Computed values

## Sc$_{3}$Se$_{2}$Te$_{2}$ [C2/m]
the Boltzmann equation for a metal (on r2SCAN's electron-phonon coupling, with PBEsol's spin-orbit correction) results
mean free path of electrons at 300 K in r2SCAN, with any correction for spin-orbit coupling: 5.9 nm
phonon-limited resistivity at 300 K in r2SCAN, with any correction for spin-orbit coupling: 50.67 μΩ cm
resistivity at 300 K of a square wire 8 nm wide in r2SCAN, with any correction for spin-orbit coupling: 75.9 μΩ cm
Drude lifetime of the electrons at 300 K in r2SCAN, with any correction for spin-orbit coupling: 12.4 fs
ratio of the highest to the lowest resistivity by direction: 1.27
phonon-limited resistivity at 300 K along the best direction: 46.41 μΩ cm

## Ca4YTe5 [I4/mmm]
Meep, on r2SCAN+rVV10 results
wire-grid extinction ratio at 193 nm: 24.1 dB
wire-grid transmittance at 193 nm: 29 %

## GeNi$_{4}$O$_{8}$Ti [F$\bar{4}$3m]
Boltzmann equation in r2SCAN+U results
remark: without scattering by spins
ratio of the best direction's lattice thermal conductivity to the worst's at 300 K by the Boltzmann equation in r2SCAN+U: 1.00
lattice thermal conductivity in its worst direction at 300 K by the Boltzmann equation in r2SCAN+U: 26.38 W/(m K)
mean lattice thermal conductivity at 300 K by the Boltzmann equation in r2SCAN+U: 26.38 W/(m K)

## Cu$_{5}$Pt$_{6}$Sn [Immm]
r2SCAN+rVV10 results
quadrupole splitting of ¹¹⁹Sn: 0.51 mm/s